Task: estimate the r²SCAN+rVV10//rev-vdW-DF2 result for Al(C2H5)* → Al* + C2H5* on the Al-terminated Ni2Al3(10-11) surface (remark: the same calculation in rev-vdW-DF2 missed its lab check; the barrier may be too low, as DFT didn't follow the whole path).
Answer: ETS − EIS, with the adsorbed reactant as initial state 0.79 eV